Relaxed structures from a DFT study of Mg on Al's site next to Zr on Al's site in Al2O3 (R-3c)

They can include metastable forms, forms that only their symmetry keeps from distorting, and reference structures, such as a clean host or a free molecule. Many lattices were held, and may come from another functional. Learned potentials proposed many of the starting structures, and made any amorphous part.

A supercell with the defect (74 Al, 1 Mg, 114 O and 1 Zr atoms, charge +1, net moment 1 μB), relaxed in HSE06:
190
Lattice="4.7596 10.9917 -4.3321 7.1393 -9.6178 -4.3321 -11.8989 -1.374 -4.3321" pbc="T T T"
Al -0.006 0.003 -11.095
Al 0.027 -2.724 -10.619
Al -2.381 1.379 -10.607
Al 2.39 1.367 -10.597
O -3.127 -5.395 -9.759
O -3.123 -2.885 -9.776
O 1.658 -2.854 -9.751
O -0.72 -1.266 -9.794
O 4.04 -1.261 -9.753
O 1.471 -0.009 -9.755
O -0.925 4.132 -9.767
O -0.907 -4.082 -9.693
O -3.299 0.012 -9.734
O 6.217 0.002 -9.747
O -0.736 1.272 -9.729
O 4.031 1.26 -9.75
O -3.113 2.847 -9.716
O 1.66 2.848 -9.749
O -3.117 5.39 -9.748
Al -2.388 -1.404 -8.952
Al -4.8 -5.514 -8.91
Al 0.011 -5.51 -8.851
Al 2.41 -1.388 -8.907
Al 7.134 -1.373 -8.916
Al 4.76 2.74 -8.902
Al -4.809 2.757 -8.924
Al 0.028 2.778 -8.927
Al -2.386 6.892 -8.909
Al -2.456 -4.243 -8.458
Al -4.818 -0.061 -8.472
Al 0.079 -0.032 -8.473
Al -2.399 4.192 -8.46
Al -4.759 -8.248 -8.425
Al 2.387 -4.119 -8.414
Al 4.764 0.001 -8.429
Al 9.514 0.004 -8.43
Al 2.4 4.122 -8.419
Al -4.758 8.251 -8.428
O -1.514 -2.81 -7.79
O -1.536 -0.281 -7.658
O -3.841 -9.618 -7.578
O -6.413 -8.357 -7.578
O -1.657 -8.361 -7.58
O -4.035 -6.761 -7.586
O 0.724 -6.761 -7.565
O -6.224 -5.499 -7.593
O -1.467 -5.524 -7.583
O 3.299 -5.486 -7.563
O -4.047 -4.247 -7.589
O 0.748 -4.25 -7.558
O 5.492 -4.236 -7.582
O -6.409 -2.634 -7.585
O 3.128 -2.639 -7.587
O 7.851 -2.633 -7.595
O -3.825 -1.403 -7.636
O 0.961 -1.395 -7.593
O 5.68 -1.374 -7.586
O 10.441 -1.374 -7.583
O -6.429 -0.117 -7.586
O 3.117 -0.113 -7.584
O 7.867 -0.107 -7.58
O -4.208 1.473 -7.616
O 0.718 1.486 -7.576
O 5.483 1.485 -7.59
O 10.243 1.491 -7.584
O 3.302 2.742 -7.577
O -6.254 2.78 -7.569
O 8.062 2.751 -7.578
O -1.385 2.898 -7.609
O -4.039 4.001 -7.575
O 0.767 4.022 -7.57
O 5.481 4.013 -7.573
O -6.416 5.616 -7.567
O -1.654 5.626 -7.583
O 3.116 5.611 -7.581
O -3.839 6.875 -7.586
O 0.921 6.858 -7.558
O -6.408 8.138 -7.596
O -1.651 8.139 -7.587
O -4.03 9.731 -7.582
Zr -2.373 1.333 -6.882
Al -7.136 -6.867 -6.752
Al 9.479 -2.722 -6.777
Al 7.127 1.383 -6.762
Al -2.39 -6.886 -6.731
Al 2.373 -6.86 -6.717
Al 0.086 -2.757 -6.692
Al 4.766 -2.755 -6.739
Al -4.754 -2.746 -6.736
Al -7.146 1.376 -6.736
Al 2.39 1.363 -6.736
Al -4.753 5.511 -6.735
Al -0.002 5.503 -6.738
Al 4.758 5.501 -6.737
Al -2.377 9.618 -6.741
Al -4.763 -5.488 -6.257
Al 4.754 -5.498 -6.252
Al -7.135 -1.371 -6.259
Al 2.402 -1.373 -6.256
Al 7.118 -1.374 -6.272
Al -9.521 2.742 -6.255
Al 4.746 2.753 -6.261
Al -2.375 6.875 -6.263
Al 2.374 6.873 -6.255
Al 7.135 6.878 -6.261
Al 2.379 -9.612 -6.242
Al -0.003 -5.504 -6.233
Al -4.832 2.796 -6.227
Al 0.076 2.794 -6.233
Mg -2.395 -1.412 -6.093
O 4.031 -9.728 -5.412
O 1.647 -8.131 -5.399
O 6.41 -8.134 -5.415
O -0.922 -6.876 -5.407
O 3.835 -6.865 -5.404
O -3.111 -5.632 -5.414
O 1.648 -5.612 -5.399
O 6.405 -5.618 -5.418
O -5.526 -4.023 -5.425
O -0.734 -4.009 -5.428
O 4.04 -4.014 -5.409
O -3.37 -2.877 -5.399
O 1.509 -2.769 -5.415
O 6.215 -2.751 -5.422
O -8.065 -2.737 -5.416
O -10.247 -1.482 -5.408
O -5.479 -1.477 -5.424
O -0.601 -1.517 -5.398
O 4.037 -1.49 -5.415
O -7.87 0.118 -5.417
O 1.672 0.116 -5.416
O 6.391 0.109 -5.434
O -10.443 1.374 -5.413
O -5.702 1.39 -5.404
O -0.865 1.407 -5.377
O 3.84 1.375 -5.414
O 1.681 2.642 -5.404
O 6.393 2.632 -5.437
O -7.876 2.654 -5.402
O -3.161 2.699 -5.383
O -0.722 4.239 -5.411
O 4.027 4.245 -5.407
O -5.511 4.26 -5.398
O -3.305 5.504 -5.417
O 1.463 5.498 -5.401
O 6.207 5.51 -5.414
O -0.732 6.757 -5.417
O 4.027 6.766 -5.412
O 1.651 8.359 -5.411
O 6.412 8.356 -5.411
O 3.834 9.621 -5.415
O -3.155 0.19 -5.315
Al 4.758 -8.24 -4.58
Al -2.386 -4.148 -4.563
Al 2.396 -4.131 -4.566
Al -9.519 0 -4.575
Al 0.036 -0.011 -4.555
Al 4.738 -0.009 -4.572
Al -2.381 4.145 -4.559
Al 2.387 4.131 -4.563
Al 4.759 8.254 -4.588
Al -4.794 0.006 -4.538
Al 2.372 -6.871 -4.082
Al -4.756 -2.769 -4.094
Al 0.011 -2.741 -4.076
Al 4.757 -2.744 -4.089
Al -7.153 1.376 -4.085
Al 2.391 1.38 -4.084
Al 0 5.494 -4.096
Al 4.743 5.517 -4.088
Al -2.404 1.384 -4.031
O -1.654 -2.857 -3.254
O -1.451 -0.003 -3.251
O 3.107 -5.389 -3.237
O 0.924 -4.12 -3.247
O 3.114 -2.861 -3.241
O -4.036 -1.267 -3.245
O 0.743 -1.261 -3.227
O -6.225 0.005 -3.246
O 3.301 0 -3.249
O -4.049 1.275 -3.207
O 0.743 1.262 -3.24
O -1.654 2.863 -3.243
O 3.11 2.873 -3.242
O 0.925 4.123 -3.247
O 3.107 5.412 -3.222
Al -2.384 -1.375 -2.408
Al 2.388 -1.371 -2.401
Al 0.003 2.745 -2.406
Al 0.006 -0.001 -1.918
